| compound | space group | functional | electron effective mass [m_e] |
|---|---|---|---|
| C10H10S8 | P-1 | r2SCAN+rVV10 | 8.90 |